- alpha-quartz SiO2, nitrogen interstitial (N_i), charge 0, spin 1/2, about C1 symmetry, nucleus: Si with 3 O at 1.60 Å and 1 N at 1.74 Å, 2.56 Å from the atom with the most spin: hybrid DFT (HSE06) (remark: the isotropic part lacks core polarization) ²⁹Si isotropic hyperfine coupling constant 20.8 MHz, anisotropic HF interaction constant b for ²⁹Si (defined by A∥ = a + 2b) 0.75 MHz
- a parallel bilayer of H-MoTe2 in AbA AbA stacking, at +2% biaxial strain, sites lettered from the bottom, anions in capitals: optB86b-vdW (remark: not checked against measurements; sensitive to the choice of valence shells) energy difference ΔE with respect to the AbA BcB stacking order 99.43 meV per unit cell, spacing of the atomic planes bounding the van der Waals gap 4.169 Å
- alpha-GaN, nitrogen vacancy (V_N), charge 0, spin 1/2, about Cs symmetry, nucleus: Ga with 3 N at 1.95 to 1.96 Å, with the most spin: hybrid DFT (HSE06) (remark: the isotropic part lacks core polarization) principal value of A(⁶⁹Ga) closest to zero 732 MHz, ⁶⁹Ga A-tensor eigenvalue of intermediate magnitude 734 MHz, gallium-69 hyperfine parameter along the principal axis of strongest coupling 831 MHz
- reaction CN* → C* + N* on Si-terminated hexagonal MoSi2(10-11): optB88-vdW//rev-vdW-DF2 (remark: not checked against measurements; the surface itself rearranges) surface reaction energy ΔE, each adsorbate in its own cell 0.02 eV
- bare W(110), reaction HfCl4 → HfCl3* + Cl* at a full inhibitor layer of bis(dimethylamino)dimethylsilane (bound by SiMe2(NMe2)2 → SiC4H12N* + C2H6N*; 1.3 per nm²), less one molecule per cell,, 1.48 nm² cell: r²SCAN+rVV10 reacting Hf-Cl distance at the transition state 2.83 Å, reacting Hf-W distance at the transition state 2.90 Å, reacting Cl-W distance at the transition state 2.55 Å
- gas-phase dissociative electron attachment e⁻ + BMe2I → BMeI⁻ + CH3: PBE0-D3(BJ)//ωB97X-D3(BJ) (remark: not checked against measurements) thermochemical reaction threshold ΔE(0 K) 3.49 eV
- Ta in No. 229, vacancy-mediated jump of one Ge solute atom into an adjacent vacant Ta site, d = 2.86 Å, Δ(x, y, z) = (0.5, 0.5, 0.5) in fractional coordinates: DFT (r2SCAN) (remark: not checked against measurements) migration barrier 0.49 eV
- bare CoSi2(111), ending in a Si-Co-Si trilayer, surface Co atom (bonded to 7 Si, and to Ge of the adsorbate; 0.4 Å below the adsorbate-free surface's top heavy atom) beside reacted GeCl4 (split into Cl3Ge (on Co and Si) and Cl (on Co and Si)), coverage 0.91 per nm²: PBEsol ΔSCF on r²SCAN+rVV10 geometries (remark: its lab check passed, but had no case like this; other products may be lower) Co 2p3/2 BE shift from the substrate signal 0.14 eV